Calculated properties

Within r²SCAN+rVV10, rearranged OH-terminated amorphous Al2O3 after adsorption of 0.9 HF/nm² (in-plane supercell area: 1.11 nm2) (remark: a rebuilt layer, which a real surface needn't reach; one patch of a glass that a learned potential made) is found to have a number of broken back bonds per cell of 1.

Within r²SCAN+rVV10, Si(100)-(2×1) passivated with one H per dimer atom, in which 5.1 H/nm² have been swapped for I (in-plane supercell area: 1.18 nm2) is found to have a number of broken back bonds per cell of 0.0.